1. CsH2As [C2]: DFT-LDA electron effective mass 0.40 m_e
2. CaScCuTe3 [P2_1/m]: r2SCAN meta-GGA electron effective mass 0.46 m_e
3. Cs2Mg2CuAgSe4 [C2/m]: DFT-LDA electron effective mass 0.35 m_e
4. gallium niobate (GaNbO4) [I4_1md]: AM05 electron effective mass 1.06 m_e
5. LaSnSbO6 [P312]: r2SCAN meta-GGA electron effective mass 0.46 m_e
6. CaLaAsSe [R3m]: TASK electron effective mass 0.39 m_e
7. KTlAgTaSe4 [I222]: r²SCAN+D3(BJ)-ATM electron effective mass 0.82 m_e
8. ordered ZrPtSn0.5Si0.5 [R3m]: HLE17 electron effective mass 0.90 m_e
9. MgZn5SSe5 [Pm]: DFT-LDA electron effective mass 0.11 m_e
10. In2AuAlSb2P2 [P1]: r²SCAN+rVV10 electron effective mass 0.12 m_e
11. Mg2HfS3O [Cm]: TM (remark: doubtful) electron effective mass 0.59 m_e
12. LaBiO2Se [P2_1/m]: DFT-LDA electron effective mass 0.83 m_e
13. SrCaPb2TeSe3 [Pm]: r2SCAN meta-GGA electron effective mass 0.24 m_e
14. GdTeF [P4/nmm]: HSE06 hybrid DFT electron effective mass 0.34 m_e
15. Zr5SiN8 [R-3m]: DFT (PBEsol) electron effective mass 0.33 m_e
16. ordered Ge0.9Si0.1 [I-4]: HSE03 electron effective mass 0.12 m_e
17. Ag2CdSnSe2S2 [Pm]: HISS electron effective mass 0.16 m_e
18. KNaYScSe4 [P2/m]: DFT (PBEsol) (remark: doubtful) electron effective mass 0.61 m_e
19. Sc3YAlN5 [I4mm]: mTASK electron effective mass 0.28 m_e
20. ordered Mg0.5Hg0.5S [Pmn2_1]: r2SCAN meta-GGA electron effective mass 0.20 m_e
21. SiC2O4 [C2/c]: rev-vdW-DF2 (remark: doubtful) electron effective mass 3.12 m_e
22. Ba2Sr2O3 [Cmm2]: r2SCAN meta-GGA (remark: doubtful) electron effective mass 0.35 m_e
23. CdIn4P4S [R3m]: DFT (PBEsol) electron effective mass 0.05 m_e
24. SrCu2Se2 [I4/mmm]: DFT (PBEsol) electron effective mass 0.11 m_e